Relaxed structures from a DFT study of interstitial H near the interface of Al2O3 on In0.5Ga0.5As(110)

They can include metastable forms and reference structures, such as a clean host or a free molecule. Learned potentials proposed many of the starting structures, and made any amorphous part.

A periodic cell (Al120As108Ga60H9In48O180, net moment 1 μB), relaxed in HSE06:
525
Lattice="11.849 12.4576 0 -11.849 12.4576 0 0.4713 -0.3127 30.4117" pbc="T T T"
As 1.636 4.217 0.081
As -4.488 8.251 0.202
As 1.625 8.273 0.186
As 7.368 8.261 0.179
As 1.658 16.558 0.161
As 1.643 20.589 0.202
As 1.638 12.448 0.315
Ga -8.655 14.787 0.445
As -4.059 16.587 0.439
As 7.828 16.591 0.438
Ga 3.088 6.246 0.453
Ga 3.128 18.576 0.504
Ga -2.933 6.455 0.678
Ga -2.904 10.021 0.733
Ga 8.956 10.023 0.719
As -9.855 12.379 0.712
Ga -2.786 14.359 0.65
Ga 9.092 14.364 0.667
Ga -2.959 18.898 0.665
Ga 2.74 10.318 0.835
As -4.105 12.271 0.834
As 7.771 12.278 0.832
Ga -9.04 10.082 0.944
Ga 2.776 14.542 0.889
H -3.282 12.287 2.109
H 8.595 12.284 2.107
In 0.307 4.118 2.324
In 0.279 8.209 2.439
In 0.235 16.574 2.369
In -5.736 8.178 2.512
In 6.067 8.2 2.468
In 0.172 12.359 2.496
In -5.726 16.597 2.544
In 6.143 16.61 2.516
In 0.282 20.647 2.459
As -1.302 2.03 2.62
As -1.377 6.169 2.559
As 4.447 6.156 2.558
As -1.386 10.238 2.642
As 4.428 10.258 2.611
In -11.671 12.323 2.611
As -1.358 14.485 2.63
As -7.402 14.584 2.619
As 4.486 14.565 2.635
As -1.407 18.637 2.56
As 4.467 18.608 2.598
As -1.39 22.672 2.643
As -7.366 10.224 2.697
In -6.001 12.428 2.705
In 5.87 12.389 2.706
As 1.72 4.115 4.571
Ga -2.771 6.174 4.64
Ga 3.147 6.153 4.646
As -4.177 8.224 4.619
As 1.752 8.216 4.615
As 7.634 8.229 4.591
As 1.737 12.393 4.62
Ga 9.044 14.468 4.643
As -4.165 16.564 4.64
As 1.706 16.566 4.584
As 7.697 16.553 4.624
Ga -2.798 18.639 4.647
As 1.753 20.663 4.634
Ga -8.756 10.286 4.743
Ga -2.835 10.311 4.664
Ga 3.084 10.302 4.693
Ga 9.004 10.292 4.662
As -10.078 12.394 4.686
As -4.238 12.393 4.674
As 7.633 12.396 4.668
Ga -8.738 14.518 4.707
Ga -2.837 14.467 4.657
Ga 3.081 14.5 4.7
Ga 3.144 18.596 4.67
As -1.45 2.011 6.719
In 0.145 4.089 6.666
As -1.447 6.161 6.728
As 4.475 6.156 6.726
In -5.77 8.226 6.706
In 0.134 8.241 6.672
In 6.066 8.228 6.697
As -1.455 10.328 6.712
As 4.486 10.32 6.722
In -11.701 12.398 6.734
In 0.141 12.403 6.698
As -1.463 14.468 6.722
In -5.769 16.548 6.726
In 0.128 16.548 6.677
In 6.088 16.544 6.709
As -1.459 18.627 6.729
As 4.484 18.61 6.735
In 0.129 20.699 6.687
As -1.459 22.784 6.711
As -7.353 10.312 6.76
In -5.786 12.413 6.788
In 6.067 12.408 6.772
As -7.381 14.486 6.787
As 4.466 14.483 6.757
As 1.708 4.091 8.78
Ga -2.814 6.164 8.807
Ga 3.079 6.165 8.769
As -4.176 8.241 8.785
As 1.716 8.248 8.759
As 7.664 8.244 8.777
Ga -8.756 10.317 8.791
Ga -2.82 10.327 8.78
Ga 3.093 10.319 8.766
Ga 9.024 10.325 8.778
As -10.119 12.399 8.814
As -4.185 12.405 8.848
As 1.724 12.4 8.784
As 7.661 12.407 8.838
Ga -8.759 14.485 8.849
Ga -2.817 14.476 8.809
Ga 3.081 14.485 8.824
Ga 9.035 14.476 8.801
As -4.185 16.548 8.813
As 7.664 16.545 8.802
As 1.704 16.552 8.78
Ga -2.821 18.625 8.811
Ga 3.081 18.623 8.774
As 1.716 20.705 8.769
As 4.468 6.165 10.812
In 6.06 8.233 10.849
As -7.354 10.324 10.814
As -1.472 10.331 10.845
As 4.491 10.325 10.796
As 4.47 18.624 10.814
As -1.478 22.789 10.845
In 0.134 -0.054 10.888
As -1.466 2.024 10.884
In 0.141 4.087 10.886
As -1.452 6.167 10.889
In -5.784 8.233 10.853
In 0.136 8.257 10.852
In -5.801 12.425 10.917
In 0.137 12.405 10.87
In 6.045 12.424 10.908
As -7.4 14.484 10.929
As -1.464 14.482 10.89
As 4.445 14.484 10.905
In -5.791 16.547 10.887
In 0.139 16.547 10.889
In 6.057 16.546 10.875
As -1.455 18.628 10.892
In 0.133 20.716 10.86
Ga 3.116 6.173 12.867
As 1.762 8.26 12.901
Ga -8.683 10.326 12.876
Ga 3.166 10.323 12.865
Ga 8.916 10.35 12.851
Ga -2.927 10.352 12.85
As 1.757 12.372 12.936
Ga 8.984 14.487 12.945
Ga 3.115 18.634 12.866
As 1.761 20.72 12.907
As 1.769 4.092 12.951
Ga -2.846 6.17 12.95
As -4.231 8.229 12.957
As 7.612 8.228 12.957
As -10.093 12.372 12.95
As -4.256 12.446 13.02
As 7.588 12.445 13.014
Ga -8.731 14.458 13.032
Ga -2.861 14.488 12.955
Ga 3.115 14.459 13.015
As -4.237 16.568 12.999
As 1.769 16.553 12.95
As 7.609 16.567 12.988
Ga -2.846 18.629 12.956
As -1.388 2.058 14.942
In 0.101 8.326 14.927
As -1.574 10.294 14.86
As -7.257 10.399 14.886
As 4.584 10.396 14.881
In 0.006 12.349 14.879
In 11.847 12.347 14.886
In 0.102 20.787 14.936
As -1.579 22.75 14.862
In 0.195 4.109 15.031
As -1.412 6.177 14.989
As 4.378 6.168 14.982
In -5.842 8.219 15.041
In 6.003 8.218 15.043
As -1.383 14.516 14.952
In 0.197 16.569 15.033
As -1.41 18.637 14.995
As 4.38 18.63 14.978
In 5.989 16.549 15.078
In -5.852 16.55 15.094
As -7.389 14.462 15.166
As 4.455 14.459 15.152
In -5.606 12.46 15.316
In 6.237 12.457 15.309
Ga 2.605 6.455 16.696
Ga -8.823 10.307 16.739
Ga 3.019 10.302 16.737
Ga 2.61 18.91 16.693
Ga -2.913 10.282 16.931
Ga 8.931 10.281 16.934
As -10.226 12.368 16.92
As 1.622 12.368 16.921
As 7.884 16.342 16.942
Ga -2.836 6.057 16.997
Ga -9.044 14.491 17.027
Ga 2.804 14.491 17.022
As -3.953 16.335 16.955
Ga -2.835 18.514 17.004
As 1.369 8.485 17.139
As 1.379 20.945 17.144
As -4.276 8.092 17.168
As 7.57 8.092 17.173
Ga -2.31 14.295 17.239
Ga 9.512 14.305 17.218
As 1.479 4.253 17.327
As 1.484 16.712 17.325
As -4.023 12.465 17.443
As 7.816 12.464 17.44
H -7.873 10.421 18.009
H 3.967 10.403 18.007
H 7.112 16.446 18.239
O 3.577 6.636 18.335
O -1.52 9.976 18.298
H -4.723 16.445 18.254
O 3.581 19.088 18.332
O -1.522 22.429 18.301
O -1.106 2.784 18.429
O -1.084 15.251 18.442
O -1.899 5.532 18.838
O -8.457 13.907 18.904
O 3.391 13.906 18.903
O -1.894 17.992 18.851
Al -0.563 4.39 19.043
O -1.388 12.912 19.07
O 10.447 12.901 19.078
O -6.877 16.519 19.142
O 4.974 16.512 19.144
Al -0.55 16.859 19.063
Al -0.867 11.326 19.219
Al 10.979 11.322 19.222
Al -9.759 12.592 19.286
Al 2.093 12.594 19.29
Al 3.784 5.282 19.408
Al 3.786 17.734 19.406
Al 3.855 7.847 19.578
Al -4.814 8.434 19.615
Al 7.032 8.44 19.623
O -6.689 9.015 19.576
O 5.158 9.022 19.588
Al 3.856 20.298 19.576
Al -2.117 9.095 19.733
O -3.808 9.863 19.694
O 8.041 9.866 19.697
O 0.792 11.169 19.735
Al -2.12 21.55 19.736
O 0.791 23.625 19.735
Al -0.713 1.797 19.942
O -3.092 7.651 19.872
O -3.098 20.11 19.878
Al -0.701 14.258 19.954
Al -7.834 15.137 19.995
Al 4.013 15.133 19.998
O -5.587 11.563 20.058
O 6.261 11.558 20.077
O 2.773 4.079 20.238
Al -2.856 6.017 20.247
O 2.772 16.534 20.236
O 1.086 1.363 20.253
Al -6.997 10.607 20.314
Al 4.849 10.608 20.339
O -8.654 11.273 20.251
O 3.196 11.277 20.258
O 1.094 13.812 20.272
Al -2.858 18.477 20.254
O 0.727 5.72 20.43
O 2.295 8.37 20.352
O 5.928 14.748 20.422
O -5.92 14.756 20.419
Al -5.621 16.473 20.401
Al 6.23 16.465 20.403
O 0.72 18.165 20.428
O 2.294 20.819 20.35
O -4.508 5.372 20.535
O 4.516 6.499 20.522
Al 1.885 10.107 20.545
O -4.511 17.837 20.54
O 4.516 18.95 20.522
Al 1.885 22.558 20.537
O -0.927 3.599 20.707
O -0.573 8.532 20.679
Al -5.536 13.129 20.749
O -0.921 16.054 20.721
O -0.577 20.979 20.683
O -1.788 10.723 20.773
O 10.062 10.716 20.779
Al -3.756 11.192 20.767
Al 8.093 11.19 20.776
Al 6.306 13.124 20.768
Al 0.788 7.4 20.908
Al 0.787 19.848 20.909
O -3.812 12.973 21.116
O 8.034 12.971 21.125
O -5.158 7.935 21.388
O 6.688 7.943 21.398
Al 1.655 4.625 21.491
Al 1.653 17.069 21.492
Al 5.927 6.319 21.608
Al 5.928 18.77 21.604
O -1.189 13.656 21.701
O 10.657 13.663 21.696
O -8.316 14.592 21.674
O 3.537 14.595 21.68
Al 1.835 1.798 21.773
Al 1.844 14.24 21.796
O -2.023 5.923 21.863
O -6.416 16.958 21.92
O 5.437 16.952 21.92
O -2.027 18.378 21.87
Al -0.676 9.94 21.98
Al -0.675 22.392 21.983
O -6.872 10.179 22.088
O 4.969 10.181 22.114
O -6.606 12.868 22.07
O 5.229 12.864 22.084
Al -1.636 4.19 22.228
O 1.181 9.958 22.159
Al -2.846 13.857 22.237
Al 9.001 13.864 22.236
Al -1.64 16.644 22.235
O 1.18 22.406 22.151
O -4.104 10.48 22.397
O 7.749 10.477 22.407
O 1.124 3.208 22.513
Al -5.402 9.247 22.538
O 1.127 15.655 22.521
Al 6.445 9.25 22.554
O -3.113 15.59 22.611
O 8.738 15.597 22.608
O 2.613 5.439 22.725
O 0.564 7.088 22.719
O 2.612 17.885 22.723
O 0.564 19.534 22.72
O -10.45 12.965 22.934
Al -1.224 7.148 22.997
O 1.405 12.958 22.966
Al -7.037 14.422 22.988
Al 4.811 14.424 22.998
Al -1.224 19.603 23
Al -0.39 12.875 23.061
Al 11.453 12.88 23.055
O 5.183 6.589 23.175
O -1.434 8.876 23.19
Al -7.094 11.596 23.217
Al 4.749 11.602 23.244
O 5.185 19.039 23.171
O -1.428 21.331 23.198
Al 4.308 5.027 23.336
O -0.822 11.238 23.296
O 11.042 11.237 23.299
Al 4.31 17.478 23.336
O -0.728 4.38 23.717
Al 1.951 9.666 23.725
O -2.925 12.89 23.72
O 8.938 12.89 23.715
O -0.726 16.83 23.72
Al 1.952 22.104 23.71
O 2.881 8.186 23.835
O 2.878 20.624 23.826
Al 1.953 6.624 23.915
O -5.418 14.419 23.897
O 6.441 14.42 23.888
Al 1.954 19.064 23.918
Al -3.911 11.381 23.951
Al 7.949 11.386 23.956
O -7.586 15.869 24.041
O 4.267 15.867 24.046
O -8.641 10.868 24.107
O 3.188 10.904 24.139
O -7.769 13.174 24.137
Al -4.264 15.746 24.113
Al 7.589 15.752 24.111
O -5.726 8.724 24.169
O 6.127 8.725 24.185
O -5.611 11.677 24.19
O 6.249 11.684 24.192
O 4.083 13.19 24.166
Al 0.456 2.997 24.295
Al 0.458 15.443 24.298
O -0.671 1.555 24.371
Al 4.514 7.646 24.404
Al -9.507 13.034 24.438
O -0.678 14.008 24.374
Al 4.515 20.097 24.394
Al 2.338 13.015 24.489
O -1.736 6.705 24.614
Al -1.145 10.041 24.599
O -1.736 19.153 24.616
Al -1.131 22.501 24.605
O -4.926 17.201 24.657
O 6.923 17.201 24.662
O 2.054 2.234 24.948
O 3.583 6.028 24.909
O 0.682 9.691 24.918
O 3.585 18.476 24.907
O 0.69 22.132 24.914
O -2.996 10.274 24.953
O 8.874 10.286 24.961
O 2.053 14.689 24.96
Al -2.35 13.734 25.228
Al 9.5 13.737 25.226
Al -0.625 5.337 25.257
Al -5.871 13.118 25.267
Al 5.991 13.124 25.27
Al -0.625 17.783 25.258
O 0.891 6.408 25.383
O -3.043 15.365 25.353
O 8.814 15.371 25.35
O 0.895 18.845 25.391
Al 3.684 15.238 25.576
Al -8.176 15.259 25.574
O 0.242 3.849 25.85
Al -5.309 8.5 25.886
Al 6.541 8.495 25.902
Al -8.535 11.012 25.933
O 0.234 16.291 25.855
Al 3.313 11.036 25.981
O -9.821 12.238 25.965
O 2.041 12.26 26.047
O -4.164 12.921 25.962
O 7.709 12.925 25.952
O -4.338 7.007 26.064
Al -2.589 7.029 26.142
O -7.042 8.173 26.108
O 4.81 8.166 26.124
O -4.334 19.458 26.074
Al -2.585 19.477 26.145
O -6.946 11.469 26.309
O 4.923 11.466 26.302
O -6.887 14.237 26.334
O 5.007 14.258 26.338
Al -5.011 17.758 26.285
Al 6.84 17.762 26.289
O -1.092 10.331 26.372
O -1.068 22.79 26.387
Al 3.766 5.62 26.64
Al 3.77 18.063 26.636
O 2.974 3.996 26.733
O -1.677 5.64 26.747
O 2.984 16.439 26.735
O 2.511 9.716 26.824
Al 0.64 9.96 26.77
Al -2.882 10.099 26.776
Al 8.977 10.096 26.779
O -1.66 18.098 26.753
O 2.516 22.169 26.81
Al 0.658 22.391 26.766
O -4.731 9.814 26.906
O 7.132 9.811 26.911
O -1.781 13.867 26.88
O 10.077 13.862 26.876
O 5.356 5.425 27.066
Al 1.166 6.838 27.126
O 5.36 17.902 27.069
Al 1.171 19.263 27.137
Al -2.886 15.49 27.157
Al 8.97 15.507 27.151
Al 1.313 16.118 27.248
Al 1.305 3.698 27.266
O -2.411 8.371 27.265
O -2.397 20.825 27.259
O 2.883 6.972 27.426
O 2.888 19.417 27.423
Al 3.726 8.57 27.513
O -4.138 16.75 27.482
O 7.713 16.755 27.488
Al 3.729 21.015 27.498
O 0.286 8.291 27.574
O 0.302 20.729 27.581
Al -6.112 10.717 27.679
Al 5.753 10.73 27.678
Al -10.123 12.813 27.666
Al -3.965 12.787 27.722
Al 7.911 12.797 27.714
O 0.922 1.984 27.781
Al 1.75 12.776 27.832
O 0.931 14.43 27.821
O 0.714 5.3 27.925
O 0.733 17.717 27.946
O -2.802 11.464 27.972
O 0.484 11.462 27.961
O 9.062 11.465 27.967
O 0.524 23.939 27.961
Al -6.946 13.626 28.072
Al 4.955 13.662 28.081
Al -0.778 1.857 28.235
O -8.535 12.985 28.243
O 3.388 13.003 28.241
Al -0.777 14.307 28.238
O -1.453 3.507 28.299
Al -1.014 5.217 28.337
O -5.604 12.321 28.295
O 6.279 12.329 28.288
O -3.836 14.433 28.273
O 8.044 14.44 28.273
O -1.464 15.956 28.307
Al -1.004 17.657 28.34
O -7.115 9.557 28.466
O 4.739 9.579 28.467
Al -1.202 8.257 28.607
Al -1.194 20.704 28.605
Al 10.716 11.478 28.745
Al -1.149 11.479 28.773
Al -4.919 15.764 28.848
Al 6.952 15.762 28.865
O -6.458 15.019 28.985
O 5.433 15.013 29.027
O -1.355 6.612 29.335
O -1.342 19.058 29.333
O -1.288 9.813 29.476
O 10.73 13.149 29.487
O -1.168 13.16 29.494
O -1.26 22.271 29.46
H 4.666 5.962 29.742
H 4.673 18.284 29.766
H -10.346 11.85 29.982
